Formula	System	Theory	Remark	²⁷Al isotropic hyperfine coupling constant [MHz]	²⁷Al dipolar hyperfine coupling b (A∥ = a_iso + 2b) [MHz]
alpha-Al₂O₃	Va_Al–Ga_Al pair, charge -1, spin 1, about C1 symmetry, nucleus: Al with 6 O at 1.89 to 1.94 Å, part of the defect, 3.74 Å from the atom with the most spin	HSE06 hybrid DFT	the isotropic part lacks core polarization	-0.33	0.28
2H-AlN	Va_Al–S_N pair, charge 0, spin 1, about Cs symmetry, nucleus: Al with 4 N at 1.87 to 1.89 Å, 1.88 Å from the atom with the most spin, mean of 2 alike	HSE06 hybrid DFT	the isotropic part lacks core polarization	-14.1	0.65